DFT results

Compound  Case  Functional  Remark  Isotropic HFCC for ¹³C [MHz]  Axial component b of the carbon-13 hyperfine tensor (A∥ = a + 2b) [MHz]  Site spin magnetisation (Voronoi-cell integration) [electrons]
4H-SiC  Rh on the Si site (Rh_Si), 4H polytype, charge -1, spin 1, on the hexagonal site of Si, about Cs symmetry, nucleus: C with 3 Si at 1.83 Å and 1 Rh at 2.08 Å, 2.08 Å from the atom with the most spin  PBEsol on HSE06 geometries  the ground state is unsure  15.0  6.55  0.176
cubic diamond (C)  Os at a substitutional site (Os_C), charge -1, spin 1/2, about C3v symmetry, nucleus: C with 4 C at 1.50 to 1.56 Å and 1 Os at 2.49 Å, 2.49 Å from the atom with the most spin, mean of 3 alike  DD-PBE0 on HSE06 geometries  -  -9.60  -0.75  0.012